## Zr₃NbC₂N₂ (space group P6̄m2, No. 187), (112̄0)-oriented surface, 7.9 Å thick layer
hybrid DFT (HSE06) results
work function φ: 3.63 eV

## YTi₂Ir₂ (space group I4/mmm, No. 139), (100)-oriented surface, 8.4 Å thick layer
r2SCAN+SOC results
work function φ: 3.79 eV

## Hf3MnN (space group Cmcm), (110) surface, 12.4 Å film
HISS results
remark: doubtful: this k-mesh is coarse for a metal
work function φ: 3.26 eV

## Sc₄Ga₂O, thin film exposing the (100) face, ~8 Å thick, indexed on the ordered crystal's axes, outermost Sc replaced by Lu
HISS results
work function φ: 3.24 eV

## Ag₅Cu (space group P4/mmm, No. 123), (110)-oriented surface, 4.0 Å thick layer
DFT (r2SCAN) results
remark: doubtful
work function φ: 4.47 eV

## SrScHfPt₂ (space group I4̄m2, No. 119), (100)-oriented surface, 6.8 Å thick layer
rev-vdW-DF2 results
work function φ: 3.60 eV

## SrNi₄Sn₂ (space group I4/mcm, No. 140), (101)-oriented surface, 13.7 Å thick layer
hybrid DFT (HSE06) results
work function φ: 3.58 eV

## Nb₄AlSiC₂ (space group P6̄m2, No. 187), (112̄0)-oriented surface, 7.8 Å thick layer
MS1 results
work function φ: 3.68 eV

## KSr2RuO5 (space group Immm), (010) surface, 9.1 Å film
DFT (PBEsol) results
remark: not the ground state; doubtful
work function φ: 4.09 eV

## La₅NiTe₂ (space group Pbam, No. 55), (010)-oriented surface, 12.5 Å thick layer
DFT (r2SCAN) results
work function φ: 2.76 eV

## Nb₃MoRu (space group Cmcm, No. 63), (110)-oriented surface, 8.7 Å thick layer
DFT (PBEsol) results
work function φ: 3.98 eV

## Ta₈V (space group I4/mmm, No. 139), (100)-oriented surface, 9.7 Å thick layer
r2SCAN+SOC results
work function φ: 3.83 eV